DFT results

| formula | symmetry | case | method | result |
|---|---|---|---|---|
| orthorhombic Pd$_3$Ru$_2$PtSi$_3$ | #38 | - | MACE-MPA-0 (machine-learned potential) | atomic volume 14 Å3/atom |
| tetradymite-type Sb$_2$SeTe$_2$ | - | two-dimensional crystal, 2-layer | r2SCAN+D4 | valence band maximum below the vacuum level 4.8 eV |
| CuNi3 | Pm-3m | - | PW91 | average DOS within approximately ±0.4 eV of the Fermi level 1.287 states/eV per atom; spin polarization near E$_F$ -44.14 %; largest local magnetic moment (spin contribution) 0.456 μ_B |
| trigonal In$_2$CO | #156 | neutral Va$_\text{In}$ (next to 3 C and 1 O), pure-element reservoirs, 36-atom supercell | PET-MAD-S 1.6 (machine-learned potential) | formation energy E$_f$ 5.1 eV |